Relaxed structures from a DFT study of Nb on Hf's site near the interface of amorphous HfO2 on amorphous SiO2

They can include metastable forms and reference structures, such as a clean host or a free molecule. Learned potentials proposed many of the starting structures, and made any amorphous part.

A periodic cell (Hf39NbO150Si35, charge +1), relaxed in HSE06:
225
Lattice="11 0 0 0 11 0 0 0 24.3671" pbc="T T T"
O 7.022 3.675 0.086
Si 7.982 2.362 0.181
Hf 8.017 7.368 0.17
Nb 3.302 10.781 0.184
O 1.317 3.171 0.536
O 0.806 8.723 0.632
O 7.009 1.246 0.913
Hf 4.317 7.592 0.878
O 9.299 2.797 1.073
Hf 10.558 4.615 1.14
O 1.706 0.225 1.199
O 6.206 8.057 1.219
O 9.003 8.724 1.424
Hf 10.81 10.425 1.426
O 8.74 5.82 1.494
Hf 7.268 10.106 1.51
O 3.95 0.921 1.764
O 3.532 9.364 1.778
O 8.987 0.145 1.992
Hf 2.168 2.081 2.134
O 0.657 5.809 2.287
O 3.426 6.731 2.45
O 4.108 3.374 2.542
Hf 5.629 1.975 2.689
O 0.145 1.289 2.77
O 5.805 10.829 2.907
O 7.365 2.993 2.964
O 0.174 9.127 3.021
Hf 9.239 1.88 3.114
O 9.803 4.098 3.222
Hf 7.897 4.952 3.237
Hf 1.58 7.594 3.21
O 7.519 9.167 3.33
O 1.43 3.377 3.449
Hf 9.305 8.293 3.441
Hf 3.716 10.445 3.479
O 5.981 5.503 3.613
Hf 4.015 5.114 3.682
O 2.514 0.975 3.915
Hf 0.377 4.951 4.343
O 8.322 6.675 4.325
O 8.185 0.599 4.371
O 10.895 7.072 4.388
O 2.772 8.754 4.369
O 5.337 1.697 4.616
O 2.182 5.962 4.566
Hf 6.644 10.136 4.866
Hf 1.149 1.95 5.087
O 10.037 2.307 5.146
O 4.655 10.184 5.2
O 3.886 3.894 5.31
O 9.298 9.079 5.333
O 7.662 4.429 5.418
O 4.485 6.298 5.549
O 6.138 8.193 5.45
O 0.304 0.15 5.748
Hf 6.557 6.248 5.699
O 1.291 3.876 5.835
O 10.183 5.281 6.022
Hf 9.214 0.308 6.088
Hf 4.113 8.379 6.128
Hf 9.85 7.284 6.233
Hf 4.476 2.225 6.357
O 2.457 1.654 6.641
Hf 9.091 3.601 6.58
Hf 2.767 5.15 6.592
O 7.303 10.65 6.693
O 8.397 1.818 7.139
O 8.062 6.793 7.055
O 0.483 8.015 7.122
O 2.778 9.72 7.332
Hf 0.818 10.052 7.314
O 3.156 7.02 7.429
O 4.904 0.574 7.524
O 5.948 2.897 7.587
O 9.793 10.317 7.791
O 3.454 3.688 7.929
O 5.08 8.744 7.876
O 0.017 3.045 7.998
O 1.279 5.492 8.03
O 5.851 5.779 8.062
Hf 6.78 0.987 8.238
Hf 1.842 2.253 8.541
O 8.811 4.257 8.465
O 0.888 0.479 8.729
Hf 1.696 7.392 8.801
Hf 4.044 10.339 8.938
Hf 7.807 6.044 8.952
Hf 5.13 4.017 9.244
Hf 10.833 4.628 9.23
O 9.813 6.499 9.229
Hf 4.918 7.371 9.329
O 3.351 1.272 9.501
O 0.449 8.937 9.544
O 8.442 1.145 9.643
O 3.203 8.488 9.645
O 6.106 10.448 9.574
O 6.946 7.612 9.79
Hf 10.079 10.84 9.761
O 3.814 5.788 9.917
O 5.983 2.215 10.038
O 6.89 4.641 10.185
O 1.396 3.534 10.272
O 1.085 6.265 10.492
Hf 7.981 2.925 10.59
O 9.078 9.278 10.647
O 9.85 3.709 10.881
Hf 10.423 7.684 10.878
O 4.002 3.638 11.001
Hf 7.063 9.353 10.992
O 10.821 0.92 11.177
O 5.133 8.334 11.275
O 3.912 10.581 11.252
Hf 4.199 1.664 11.4
Hf 2.613 5.07 11.459
Hf 0.279 2.635 11.913
O 8.983 6.643 11.86
O 7.358 10.898 12.138
Si 4.194 9.303 12.198
O 2.377 1.897 12.344
O 7.862 2.44 12.443
O 0.365 7.903 12.558
O 5.45 1.556 12.895
Si 7.015 1.183 13.04
O 1.049 4.367 12.972
O 3.51 5.908 13.001
O 7.276 8.2 12.954
O 2.938 8.707 13.013
Si 8.408 7.043 13.292
O 5.239 9.731 13.395
Si 1.856 1.44 13.848
O 0.339 1.948 13.792
O 1.959 10.867 13.977
O 7.723 5.843 14.116
Si 0.068 7.621 14.109
Si 6.191 8.662 14.134
O 9.673 4.18 14.279
O 9.463 7.785 14.275
Si 0.267 4.585 14.432
Si 4.346 6.045 14.372
O 5.387 7.307 14.403
Si 2.301 9.367 14.367
O 7.474 0.899 14.559
O 5.079 4.614 14.601
O 0.456 6.166 14.648
O 2.816 2.154 14.906
O 0.965 8.672 14.925
Si 8.411 4.777 15.132
O 7.086 9.368 15.277
O 3.379 9.338 15.564
O 7.236 3.819 15.735
O 3.506 6.309 15.748
Si 7.688 10.839 15.733
O 0.729 3.913 15.824
Si 5.62 3.914 15.965
O 4.961 2.463 16.276
O 9.224 10.901 16.267
Si 3.413 2.014 16.398
O 9.099 5.512 16.392
O 0.316 1.461 16.839
O 3.118 0.535 16.944
O 6.821 0.266 17.014
Si 0.911 2.968 17.116
Si 3.355 9.959 17.051
O 5.088 4.825 17.214
Si 4.24 6.217 17.198
O 2.511 2.943 17.372
O 5.381 7.335 17.445
Si 10.033 0.67 17.451
O 4.769 9.81 17.735
Si 8.959 5.736 17.975
O 2.355 9.106 17.987
O 9.165 1.81 18.239
Si 6.166 10.387 18.173
O 3.133 6.522 18.339
O 7.691 6.607 18.305
O 0.174 3.475 18.474
O 10.257 6.516 18.514
Si 6.474 7.55 18.613
O 7.022 9.072 18.569
O 10.432 10.607 18.611
O 8.724 4.338 18.735
Si 2.605 7.899 19.044
Si 9.698 3.11 19.055
O 5.986 0.33 19.449
O 1.236 7.595 19.779
Si 10.692 7.227 19.885
O 5.912 7.154 20.083
Si 9.903 10.2 20.087
O 3.642 8.394 20.205
O 9.873 8.593 20.194
O 8.437 10.797 20.382
Si 7.032 0.534 20.636
O 9.666 2.889 20.675
O 7.2 2.115 20.819
O 10.477 6.19 21.121
Si 4.708 7.55 21.079
O 10.887 10.84 21.213
Si 8.36 2.872 21.636
O 3.93 6.251 21.655
O 7.821 4.34 22.036
O 6.35 10.924 21.954
O 5.365 8.462 22.282
O 0.934 1.865 22.575
Si 0.39 0.328 22.651
O 5.211 4.227 22.671
Si 10.646 6.591 22.676
O 1.003 7.538 22.671
O 2.637 4.042 22.75
Si 3.875 5.129 22.833
O 8.546 2.056 23.046
Si 6.098 9.735 22.961
O 1.712 10.302 23.006
Si 6.69 4.627 23.167
O 9.394 7.443 23.176
Si 2.004 2.725 23.445
O 6.755 6.148 23.624
Si 1.552 8.704 23.597
O 10.781 5.339 23.708
O 3.138 1.572 23.808
O 7.421 9.368 23.82
O 10.444 0.028 23.895
O 3.163 8.698 23.868
O 5.132 10.38 24.139
O 3.877 5.945 24.221

A periodic cell (Hf39NbO150Si35, net moment 1 μB), relaxed in HSE06:
225
Lattice="11 0 0 0 11 0 0 0 24.3671" pbc="T T T"
O 7.027 3.686 0.074
Si 7.986 2.374 0.188
Hf 8.042 7.356 0.162
Nb 3.333 10.797 0.226
O 1.226 3.255 0.556
O 0.834 8.755 0.614
O 7.019 1.261 0.928
Hf 4.344 7.63 0.873
O 9.303 2.808 1.073
Hf 10.599 4.62 1.145
O 6.259 8.008 1.233
O 1.703 0.273 1.275
O 9.023 8.716 1.413
Hf 10.851 10.442 1.412
O 8.738 5.825 1.496
Hf 7.263 10.085 1.483
O 4.011 0.923 1.841
O 3.456 9.31 1.835
O 9.008 0.144 1.98
Hf 2.255 2.121 2.071
O 0.67 5.856 2.28
O 4.157 3.396 2.528
O 3.458 6.73 2.451
Hf 5.658 1.969 2.696
O 0.156 1.345 2.863
O 5.831 10.81 2.925
O 7.383 3.022 2.967
O 0.196 9.147 3.012
Hf 9.243 1.878 3.096
O 9.827 4.119 3.221
Hf 7.92 4.97 3.223
Hf 1.627 7.636 3.186
O 7.537 9.157 3.314
O 1.488 3.433 3.405
Hf 9.334 8.305 3.416
Hf 3.724 10.465 3.472
O 6.002 5.52 3.632
Hf 4.03 5.123 3.671
O 2.551 1.021 3.904
Hf 0.403 4.986 4.316
O 8.352 6.685 4.332
O 8.18 0.603 4.361
O 10.924 7.102 4.382
O 2.763 8.764 4.421
O 5.361 1.702 4.627
O 2.208 5.981 4.566
Hf 6.662 10.124 4.847
Hf 1.133 1.969 4.998
O 10.015 2.315 5.152
O 4.67 10.182 5.197
O 3.898 3.903 5.313
O 9.297 9.097 5.318
O 7.669 4.438 5.429
O 6.149 8.193 5.45
O 4.496 6.303 5.559
O 0.298 0.165 5.698
Hf 6.565 6.248 5.684
O 1.29 3.879 5.809
O 10.197 5.296 6.006
Hf 9.21 0.338 6.072
Hf 4.12 8.38 6.116
Hf 9.845 7.297 6.201
Hf 4.463 2.218 6.337
O 2.44 1.654 6.608
Hf 9.107 3.617 6.563
Hf 2.764 5.157 6.575
O 7.308 10.661 6.688
O 8.391 1.837 7.142
O 8.07 6.794 7.057
O 0.467 8.036 7.125
Hf 0.825 10.075 7.247
O 2.777 9.714 7.336
O 3.156 7.023 7.431
O 4.898 0.57 7.524
O 5.93 2.891 7.588
O 9.81 10.327 7.766
O 3.44 3.692 7.927
O 5.081 8.745 7.881
O 0.023 3.052 8
O 1.268 5.508 8.024
O 5.845 5.776 8.073
Hf 6.779 0.984 8.221
Hf 1.842 2.25 8.498
O 8.824 4.265 8.459
O 0.899 0.467 8.695
Hf 1.684 7.411 8.786
Hf 7.804 6.035 8.943
Hf 4.036 10.338 8.93
Hf 5.128 4.011 9.232
Hf 10.836 4.632 9.229
O 9.8 6.493 9.269
Hf 4.915 7.37 9.324
O 3.341 1.273 9.496
O 8.439 1.123 9.64
O 3.199 8.485 9.65
O 0.434 8.939 9.573
O 6.106 10.446 9.576
Hf 10.1 10.811 9.736
O 6.943 7.6 9.801
O 3.817 5.784 9.919
O 5.978 2.206 10.041
O 6.896 4.621 10.177
O 1.399 3.541 10.27
O 1.088 6.274 10.491
Hf 7.982 2.901 10.583
O 9.072 9.272 10.649
O 9.848 3.695 10.878
Hf 10.42 7.678 10.894
O 4.001 3.636 10.999
Hf 7.061 9.354 10.984
O 10.832 0.913 11.146
O 5.133 8.333 11.281
O 3.906 10.58 11.25
Hf 4.2 1.663 11.382
Hf 2.61 5.069 11.438
Hf 0.286 2.625 11.889
O 8.987 6.648 11.908
Si 4.19 9.304 12.195
O 7.345 10.882 12.162
O 2.378 1.887 12.34
O 7.856 2.424 12.442
O 0.367 7.904 12.577
O 5.438 1.555 12.895
Si 6.999 1.177 13.047
O 1.033 4.358 12.968
O 3.5 5.905 12.995
O 7.272 8.211 12.982
O 2.934 8.706 13.011
Si 8.409 7.063 13.331
O 5.221 9.736 13.403
Si 1.848 1.434 13.838
O 0.33 1.936 13.774
O 1.946 10.861 13.987
Si 0.069 7.617 14.124
Si 6.173 8.671 14.145
O 7.725 5.872 14.172
O 9.651 4.17 14.273
O 9.467 7.811 14.308
Si 0.248 4.572 14.421
Si 4.331 6.046 14.363
O 5.369 7.311 14.406
Si 2.305 9.363 14.368
O 7.434 0.907 14.58
O 5.074 4.62 14.599
O 0.433 6.152 14.651
O 2.801 2.153 14.901
O 0.984 8.652 14.944
Si 8.412 4.773 15.152
O 7.049 9.382 15.302
O 3.39 9.344 15.56
O 3.48 6.302 15.735
O 7.224 3.827 15.751
O 0.708 3.892 15.812
Si 7.659 10.85 15.756
Si 5.606 3.922 15.966
O 4.942 2.472 16.277
O 9.204 10.911 16.269
Si 3.394 2.017 16.393
O 9.14 5.462 16.416
O 3.103 0.539 16.939
O 0.296 1.451 16.86
Si 3.356 9.965 17.048
O 6.826 0.277 17.063
Si 0.887 2.963 17.116
O 5.066 4.835 17.211
Si 4.205 6.218 17.189
O 2.489 2.943 17.369
O 5.326 7.355 17.441
Si 9.998 0.675 17.466
O 4.767 9.835 17.736
Si 8.945 5.737 17.985
O 2.358 9.106 17.977
O 9.135 1.833 18.231
O 7.636 6.584 18.211
Si 6.163 10.382 18.209
O 3.092 6.51 18.326
O 0.15 3.485 18.468
O 10.209 6.555 18.54
Si 6.444 7.534 18.593
O 7.01 9.05 18.57
O 10.365 10.615 18.636
O 8.709 4.358 18.78
Si 2.6 7.898 19.039
Si 9.679 3.118 19.064
O 5.964 0.278 19.514
O 1.224 7.619 19.765
Si 10.685 7.245 19.91
O 5.902 7.112 20.06
Si 9.877 10.216 20.133
O 3.655 8.38 20.183
O 9.872 8.608 20.239
O 8.397 10.764 20.457
Si 6.994 0.509 20.714
O 9.654 2.868 20.676
O 7.183 2.094 20.835
O 10.507 6.195 21.133
Si 4.72 7.546 21.076
O 10.878 10.894 21.212
Si 8.348 2.857 21.641
O 3.932 6.266 21.672
O 7.809 4.328 22.014
O 6.296 10.956 22.051
O 5.411 8.469 22.236
O 0.972 1.89 22.578
Si 0.424 0.348 22.653
O 5.203 4.233 22.668
Si 10.683 6.618 22.689
O 1.03 7.567 22.669
O 2.609 4.101 22.776
Si 3.877 5.15 22.859
Si 6.112 9.703 23.018
O 1.728 10.319 22.968
O 8.543 2.054 23.052
Si 6.687 4.632 23.153
O 9.42 7.459 23.165
Si 1.969 2.795 23.491
O 6.777 6.156 23.581
Si 1.611 8.738 23.59
O 10.801 5.364 23.717
O 3.216 8.658 23.825
O 7.489 9.335 23.789
O 10.468 0.069 23.893
O 3.091 1.751 24.047
O 3.922 5.949 24.252
O 5.244 10.201 24.318

A periodic cell (Hf39NbO150Si35, charge -1), relaxed in HSE06:
225
Lattice="11 0 0 0 11 0 0 0 24.3671" pbc="T T T"
O 7.002 3.687 0.019
Si 8.045 2.451 0.189
Hf 7.8 7.361 0.277
O 0.643 8.966 0.538
O 1.102 3.488 0.572
O 7.145 1.305 0.963
O 9.312 2.928 1.098
Hf 4.085 7.589 1.074
Hf 10.54 4.809 1.212
O 5.992 7.78 1.341
O 2.018 0.223 1.427
O 8.839 8.678 1.505
Hf 0.057 10.609 1.539
O 4.213 1.184 1.598
O 8.606 5.889 1.573
Hf 7.459 10.23 1.63
O 9.175 0.202 2.026
Hf 2.406 2.332 1.994
O 0.588 5.98 2.392
O 3.301 6.465 2.549
O 3.006 8.837 2.458
O 4.248 3.432 2.621
O 0.263 1.462 2.812
Hf 5.74 2.015 2.753
O 5.835 10.866 2.781
Hf 3.707 10.618 2.929
O 7.41 3.091 2.985
O 0.161 9.142 3.026
Hf 9.301 1.994 3.112
O 9.811 4.199 3.251
Hf 7.88 5.033 3.33
O 1.596 3.575 3.391
Hf 1.637 7.672 3.474
Hf 9.329 8.309 3.47
O 7.56 9.299 3.477
O 5.976 5.544 3.73
O 2.723 1.188 3.765
Hf 4.008 5.099 3.807
O 8.16 0.717 4.298
Hf 0.388 4.988 4.4
O 8.271 6.755 4.432
O 10.805 7.053 4.475
O 5.478 1.524 4.701
O 2.168 5.955 4.755
O 4.392 9.975 4.769
Hf 6.42 10.261 4.829
Hf 1.226 1.989 4.9
O 10.063 2.39 5.091
O 2.101 8.663 5.175
O 3.933 3.847 5.415
O 9.466 9.103 5.351
O 0.301 0.215 5.456
O 7.654 4.463 5.482
O 6.081 8.285 5.503
O 4.457 6.332 5.609
Hf 6.522 6.352 5.735
O 1.295 3.823 5.849
Hf 9.229 0.272 5.969
O 10.188 5.264 6.116
Hf 4.013 8.4 6.152
Hf 9.805 7.272 6.285
Hf 4.476 2.139 6.368
O 2.473 1.579 6.541
Hf 9.081 3.57 6.558
O 7.311 10.62 6.603
Hf 2.757 5.097 6.68
Hf 0.969 9.858 6.746
O 8.438 1.751 7.095
O 8.024 6.803 7.131
O 0.423 7.93 7.259
O 2.83 9.678 7.404
O 4.922 0.443 7.466
O 5.957 2.786 7.622
O 3.183 6.959 7.55
O 9.936 10.218 7.591
O 5.071 8.682 7.903
O 0.031 2.955 8.033
O 3.437 3.567 7.972
O 1.279 5.453 8.096
O 5.824 5.69 8.1
Hf 6.825 0.891 8.189
O 1.005 0.232 8.368
Hf 1.802 2.05 8.464
O 8.811 4.159 8.477
Hf 1.683 7.375 8.865
Hf 7.786 5.934 8.975
Hf 4.041 10.276 8.971
Hf 10.846 4.54 9.237
Hf 5.123 3.922 9.252
O 9.772 6.385 9.331
Hf 4.897 7.299 9.326
O 3.352 1.191 9.51
Hf 10.282 10.623 9.524
O 8.461 1.012 9.58
O 6.133 10.376 9.557
O 3.208 8.447 9.715
O 0.454 8.864 9.71
O 6.931 7.493 9.836
O 3.812 5.71 9.947
O 5.982 2.104 10.059
O 6.9 4.51 10.193
O 1.429 3.499 10.272
Hf 8.015 2.778 10.525
O 1.086 6.238 10.564
O 9.078 9.2 10.552
O 0.071 0.926 10.759
O 9.862 3.599 10.878
Hf 10.393 7.607 10.937
Hf 7.098 9.292 10.942
O 4.032 3.563 11.024
O 5.162 8.28 11.301
O 3.937 10.526 11.284
Hf 4.258 1.599 11.393
Hf 2.609 4.984 11.435
Hf 0.321 2.516 11.813
O 9.02 6.576 12.027
Si 4.215 9.239 12.213
O 7.346 10.774 12.183
O 2.423 1.827 12.337
O 7.938 2.295 12.396
O 0.302 8.05 12.603
O 5.495 1.509 12.918
O 1.021 4.262 12.938
Si 7.051 1.097 13.041
O 3.505 5.826 12.998
O 7.282 8.162 13.015
O 2.96 8.62 13.028
Si 8.418 7.042 13.418
O 5.212 9.689 13.445
O 0.317 1.771 13.678
Si 1.859 1.36 13.809
O 2.018 10.795 13.99
Si 0.051 7.656 14.129
Si 6.178 8.627 14.163
O 9.653 4.119 14.3
O 7.742 5.862 14.281
Si 0.244 4.565 14.362
Si 4.342 5.99 14.352
O 5.369 7.263 14.419
O 9.459 7.826 14.395
Si 2.344 9.294 14.379
O 0.413 6.15 14.518
O 7.515 0.846 14.576
O 5.11 4.577 14.603
O 2.762 2.121 14.893
O 1.019 8.61 14.988
Si 8.441 4.73 15.205
O 7.057 9.337 15.328
O 3.421 9.285 15.582
O 3.468 6.23 15.716
O 7.245 3.788 15.804
O 0.778 3.965 15.762
Si 7.685 10.803 15.772
Si 5.619 3.879 15.975
O 4.93 2.433 16.266
O 9.22 10.854 16.34
Si 3.377 1.982 16.374
O 9.218 5.399 16.456
O 0.294 1.546 16.697
O 3.064 0.504 16.922
O 6.803 0.255 17.042
Si 0.908 3.021 17.054
Si 3.331 9.929 17.054
O 5.073 4.8 17.214
Si 4.189 6.169 17.168
Si 10.086 0.728 17.407
O 2.501 2.937 17.35
O 5.273 7.343 17.416
O 4.723 9.839 17.786
Si 8.942 5.746 17.999
O 2.321 9.046 17.956
O 9.188 1.883 18.139
O 7.587 6.545 18.1
Si 6.149 10.358 18.192
O 3.074 6.447 18.306
O 0.168 3.521 18.422
Si 6.422 7.51 18.538
O 6.998 9.018 18.511
O 10.142 6.618 18.603
O 10.734 10.797 18.58
O 8.714 4.38 18.814
Si 9.7 3.139 19.029
Si 2.59 7.84 19.014
O 5.99 0.232 19.524
O 1.252 7.505 19.789
Si 10.679 7.32 19.948
O 8.594 10.966 19.905
O 5.917 7.1 20.021
Si 10.078 10.378 20.009
O 3.667 8.374 20.111
O 10.026 8.784 20.155
Si 7.208 0.435 20.542
O 9.641 2.868 20.639
O 7.197 1.991 20.893
Si 4.729 7.559 21.022
O 10.352 6.405 21.235
O 10.821 0.049 21.286
Si 8.342 2.854 21.624
O 3.925 6.304 21.624
O 7.061 10.497 21.815
O 7.69 4.292 21.924
O 5.368 8.49 22.188
O 0.982 2.068 22.553
Si 0.436 0.533 22.696
O 2.47 4.304 22.712
O 5.091 4.259 22.712
O 0.924 7.786 22.684
Si 3.805 5.246 22.846
Si 10.524 6.883 22.788
Si 6.117 9.76 22.846
O 1.747 10.482 22.95
O 8.625 2.132 23.059
Si 6.617 4.621 23.105
O 9.223 7.668 23.273
O 5.007 10.826 23.344
Si 1.838 3.058 23.515
O 6.752 6.149 23.486
Si 1.557 8.923 23.626
O 10.695 5.628 23.805
O 10.612 0.349 24.038
O 3.127 8.853 24.074
O 7.073 9.393 24.098
O 2.983 2.147 24.222
O 3.788 6.052 24.226
Nb 3.435 0.104 24.298

A periodic cell (Hf39NbO150Si35, charge -1, net moment 2 μB), relaxed in HSE06:
225
Lattice="11 0 0 0 11 0 0 0 24.3671" pbc="T T T"
O 5.319 10.11 0.045
O 7.023 3.688 0.057
Hf 8.055 7.342 0.131
Si 7.982 2.379 0.191
Nb 3.267 10.744 0.269
O 0.776 8.669 0.48
O 1.148 3.318 0.566
O 7.025 1.26 0.937
Hf 4.359 7.643 0.903
O 9.294 2.819 1.074
Hf 10.6 4.654 1.148
O 1.502 0.353 1.217
Hf 10.799 10.309 1.222
O 6.297 7.954 1.255
O 9.039 8.705 1.389
O 8.721 5.813 1.47
Hf 7.247 10.058 1.465
O 9.066 0.146 1.941
O 3.961 0.86 1.906
Hf 2.221 2.107 2.035
O 3.31 9.191 1.953
O 0.657 5.918 2.28
O 4.234 3.38 2.509
O 3.478 6.681 2.463
Hf 5.659 1.937 2.681
O 0.227 9.139 2.932
O 5.824 10.773 2.921
O 0.206 1.583 3
O 7.387 3.014 2.97
Hf 9.26 1.885 3.072
O 9.842 4.152 3.223
Hf 7.913 4.966 3.198
Hf 1.702 7.681 3.178
O 7.574 9.169 3.301
O 1.653 3.564 3.397
Hf 9.376 8.318 3.405
Hf 3.699 10.459 3.499
O 5.989 5.502 3.634
Hf 4 5.059 3.654
O 2.538 1.015 3.927
O 8.197 0.603 4.342
Hf 0.426 5.041 4.296
O 8.358 6.689 4.299
O 10.946 7.144 4.402
O 2.729 8.773 4.523
O 5.375 1.682 4.628
O 2.227 6.015 4.593
Hf 6.673 10.13 4.829
Hf 1.117 2.025 4.953
O 9.985 2.338 5.188
O 4.68 10.181 5.21
O 3.91 3.905 5.343
O 9.31 9.108 5.309
O 7.663 4.446 5.42
O 6.162 8.206 5.438
O 4.51 6.311 5.586
Hf 6.566 6.258 5.63
O 0.289 0.204 5.668
O 1.281 3.908 5.807
O 10.198 5.319 5.998
Hf 9.205 0.384 6.067
Hf 4.134 8.378 6.129
Hf 9.847 7.315 6.198
Hf 4.46 2.201 6.323
Hf 9.1 3.647 6.548
O 2.441 1.661 6.606
Hf 2.767 5.174 6.576
O 7.31 10.683 6.678
O 8.062 6.785 7.045
O 0.459 8.066 7.142
O 8.377 1.866 7.158
Hf 0.836 10.108 7.191
O 2.777 9.711 7.361
O 4.895 0.567 7.536
O 3.17 7.028 7.463
O 5.913 2.89 7.594
O 9.826 10.344 7.749
O 3.425 3.707 7.949
O 5.088 8.753 7.899
O 0.036 3.063 8.019
O 1.256 5.538 8.027
O 5.826 5.772 8.118
Hf 6.777 0.988 8.22
Hf 1.848 2.256 8.478
O 8.835 4.277 8.463
O 0.911 0.463 8.674
Hf 1.677 7.439 8.786
Hf 7.794 6.032 8.934
Hf 4.03 10.34 8.937
Hf 5.123 4.013 9.234
Hf 10.838 4.647 9.233
O 9.786 6.503 9.288
Hf 4.911 7.37 9.332
O 3.336 1.277 9.505
O 8.438 1.111 9.643
O 0.425 8.95 9.613
O 6.107 10.45 9.587
O 3.196 8.491 9.672
Hf 10.121 10.796 9.719
O 6.943 7.598 9.813
O 3.812 5.79 9.943
O 5.975 2.204 10.05
O 6.905 4.609 10.181
O 1.402 3.56 10.285
O 1.083 6.289 10.497
Hf 7.986 2.893 10.58
O 9.068 9.276 10.654
O 9.847 3.696 10.885
Hf 10.413 7.679 10.906
O 4 3.64 11.012
Hf 7.061 9.358 10.98
O 10.841 0.919 11.125
O 5.137 8.336 11.296
O 3.904 10.584 11.261
Hf 4.2 1.67 11.377
Hf 2.605 5.076 11.434
Hf 0.289 2.628 11.878
O 8.987 6.649 11.938
Si 4.186 9.306 12.2
O 7.333 10.871 12.188
O 2.377 1.88 12.343
O 7.853 2.414 12.443
O 0.358 7.907 12.597
O 5.427 1.561 12.9
O 1.025 4.357 12.977
O 3.491 5.908 13.004
O 7.267 8.213 13.001
O 2.927 8.707 13.013
Si 6.985 1.179 13.052
Si 8.403 7.07 13.353
O 5.205 9.738 13.42
Si 1.837 1.427 13.834
O 0.323 1.936 13.769
O 1.919 10.853 13.994
Si 0.06 7.614 14.14
O 7.72 5.876 14.192
Si 6.162 8.676 14.154
O 9.642 4.16 14.28
O 9.46 7.816 14.335
Si 0.239 4.565 14.423
Si 4.325 6.047 14.367
O 5.362 7.313 14.422
Si 2.297 9.358 14.37
O 7.395 0.923 14.597
O 5.071 4.62 14.602
O 0.414 6.145 14.663
O 2.792 2.136 14.904
O 0.988 8.638 14.963
Si 8.407 4.766 15.158
O 7.033 9.393 15.314
O 3.391 9.349 15.557
O 3.471 6.292 15.74
O 7.218 3.819 15.755
O 0.704 3.888 15.816
Si 7.649 10.86 15.76
Si 5.601 3.915 15.965
O 9.207 10.935 16.225
O 4.94 2.463 16.272
Si 3.392 2.006 16.393
O 9.138 5.444 16.424
O 0.304 1.446 16.857
O 3.105 0.532 16.953
Si 3.369 9.958 17.048
O 6.861 0.271 17.102
Si 0.891 2.959 17.116
O 5.06 4.823 17.212
Si 4.195 6.204 17.193
Si 9.995 0.674 17.442
O 2.493 2.94 17.366
O 5.305 7.349 17.452
O 4.788 9.837 17.717
Si 8.933 5.728 17.99
O 2.377 9.09 17.974
O 9.148 1.832 18.224
O 7.597 6.535 18.202
Si 6.181 10.36 18.228
O 3.082 6.485 18.331
O 0.162 3.478 18.473
O 10.175 6.586 18.526
Si 6.43 7.51 18.602
O 7.018 9.018 18.569
O 10.329 10.579 18.584
O 8.726 4.352 18.793
Si 2.602 7.881 19.039
Si 9.692 3.108 19.073
O 5.969 0.223 19.552
O 1.216 7.601 19.739
Si 10.675 7.247 19.904
O 5.892 7.097 20.069
Si 9.895 10.227 20.111
O 3.653 8.367 20.18
O 9.897 8.623 20.254
O 8.413 10.754 20.471
Si 7.003 0.483 20.747
O 9.662 2.851 20.681
O 7.194 2.071 20.823
O 10.479 6.178 21.103
Si 4.718 7.55 21.094
O 10.943 10.965 21.096
Si 8.349 2.84 21.64
O 3.927 6.281 21.698
O 7.798 4.309 21.987
O 6.317 10.964 22.1
O 5.414 8.493 22.223
Si 0.471 0.322 22.581
O 1.059 1.853 22.611
O 1.078 7.491 22.587
O 5.195 4.236 22.654
Si 10.694 6.599 22.662
O 2.59 4.14 22.804
Si 3.878 5.159 22.886
O 1.725 10.242 22.871
O 8.538 2.051 23.055
Si 6.684 4.627 23.131
O 9.455 7.471 23.145
Si 6.114 9.699 23.058
O 6.8 6.158 23.522
Si 1.635 8.682 23.505
Si 1.97 2.831 23.555
O 10.782 5.353 23.694
O 10.42 10.993 23.728
O 3.217 8.604 23.843
O 7.521 9.301 23.77
O 3.086 1.913 24.266
O 3.974 5.951 24.281
